Computed values

At the r2SCAN and r2SCAN+rVV10 level, BiInS (C2/m) shows a maximum polar LO phonon wavenumber of 273 1/cm.
According to r2SCAN and HSE06, MgCoCrS4 (Imma) has a maximum polar LO phonon wavenumber of 418 1/cm.
According to DFT (r2SCAN), BiRuS (P21/c) has a maximum polar LO phonon wavenumber of 392 1/cm.
At the r2SCAN and r2SCAN+rVV10 level, cesium tetrathiotungstate (Pnma) shows a maximum polar LO phonon wavenumber of 494 1/cm.
According to r2SCAN and r2SCAN+rVV10, SrMg2BiSb (P3m1) has a maximum polar LO phonon wavenumber of 257 1/cm.
At the DFT (r2SCAN) level, CaY2Ge4O12 (Cmme) shows a maximum polar LO phonon wavenumber of 890 1/cm.
According to DFT (r2SCAN), pyrochlore cadmium pyroantimonate has a maximum polar LO phonon wavenumber of 785 1/cm.
At the DFT (r2SCAN) level, Mg3CrN4 (Pmn21) shows a maximum polar LO phonon wavenumber of 905 1/cm.
According to r2SCAN and r2SCAN+rVV10, RbBS2 (R-3c) has a maximum polar LO phonon wavenumber of 927 1/cm.
According to DFT (r2SCAN), MgGa2GeO6 (C2/c) has a maximum polar LO phonon wavenumber of 870 1/cm.
According to r2SCAN and r2SCAN+rVV10, Cd3Te2Se (Cc) has a maximum polar LO phonon wavenumber of 191 1/cm.
According to r2SCAN and r2SCAN+rVV10, CaGeSe2 (Pm) has a maximum polar LO phonon wavenumber of 239 1/cm.
According to r2SCAN+U and HSE06, Bi2CuFeO6 (R3) has a maximum polar LO phonon wavenumber of 601 1/cm.
According to DFT (r2SCAN), CdBeSe2 (Pmn21) has a maximum polar LO phonon wavenumber of 519 1/cm.
According to r2SCAN and HSE06, AgMgPt2O6 (Cmmm) has a maximum polar LO phonon wavenumber of 703 1/cm.
According to DFT (r2SCAN), HoSeF (Pnma) has a maximum polar LO phonon wavenumber of 396 1/cm.
According to DFT (r2SCAN), WTeO6 (R-3) has a maximum polar LO phonon wavenumber of 922 1/cm.
At the r2SCAN and r2SCAN+rVV10 level, Cs2AgTaS4 (Fddd) shows a maximum polar LO phonon wavenumber of 421 1/cm.
At the r2SCAN+U and HSE06 level, CaMg14FeO16 (Pmmm) shows a maximum polar LO phonon wavenumber of 724 1/cm.
At the DFT (r2SCAN) level, K3NpO4(OH)2·2H2O (P21/c) shows a maximum polar LO phonon wavenumber of 3557 1/cm.
According to r2SCAN and r2SCAN+rVV10, YZnInSe3 (Cmcm) has a maximum polar LO phonon wavenumber of 244 1/cm.
At the DFT (r2SCAN) level, scheelite-type zirconium silicate shows a maximum polar LO phonon wavenumber of 1023 1/cm.
At the DFT (r2SCAN) level, MgBeS2 (I-42d) shows a maximum polar LO phonon wavenumber of 590 1/cm.
According to r2SCAN+U and HSE06, CrTiF5 (C2/m) (remark: has imaginary modes) has a maximum polar LO phonon wavenumber of 727 1/cm.